Simulation summary

[HSE06 on r2SCAN+rVV10 geometries] wurtzite ZnO with Na on 8.33% of the cation sites and Y on 8.33% of the cation sites, stress-free, one quasi-random Zn40Na4Y4O48 cell, lowest unconstrained path found for polarization reversal in 48 formula units (remark: not checked against measurements): polarization reversal barrier = 43.3 meV per formula unit
[r²SCAN] polar orthorhombic (Pca21) Hf0.5Zr0.5O2 with Ce on 12.5% of the cation sites, (111) film at 0% biaxial strain, one quasi-random Hf14Zr14Ce4O64 cell, lowest unconstrained path found for polarization reversal in 32 formula units (remark: not checked against measurements): polarization reversal barrier = 38.3 meV per formula unit